Simulation summary

Q: What does r²SCAN give for Fe2Co3RuGe2 [P-4m2]?
A: The ΔE_f is -0.19 eV/atom.